DFT-r2SCAN run on Cu3IrO5 [P21/c] finished: formation energy = -0.71 eV/atom
DFT-r2SCAN run on TiMnRuAl [F-43m] finished: formation energy = -0.58 eV/atom
DFT-r2SCAN run on Ta₂CoZn [#12], no spin finished: volume = 14.6 Å³/atom
DFT-r2SCAN run on Li₄Y₃InF₁₆ [#81] finished: formation energy = -3.78 eV/atom